DFT results

## Hf3S3Te2Se [P31m]
PBE+D3(BJ) results
lattice constant a: 6.431 Å
lattice constant c: 6.181 Å
density: 7.244 g/cm³
mean distance to the nearest neighbour: 2.622 Å
shortest distance from S to its first shell of neighbours: 2.529 Å
longest distance from S to its first shell of neighbours: 2.540 Å